First-principles data

We ran PW91 on NbRuB [P-62m] (+3% uniaxial strain along [11-20], other dimensions held) and found that its near-Fermi-level density of states (DOS, window half-width ≈ 0.2 eV) is 0.679 states/eV per atom.
When HfTi2NbN4 [P4mm] (+1.5% biaxial strain in the (100) plane) is calculated with PW91, the near-Fermi-level density of states (DOS, window half-width ≈ 0.2 eV) is 0.411 states/eV per atom.